rhombohedral CoPdGe₄ [R3̄m, No. 166], -2% biaxial strain in the (0001) plane by HSE → theoretical band gap 0.00 eV
rhombohedral CdGa₄Bi₄Te [R3m, No. 160] by SOGGA → theoretical band gap 0.00 eV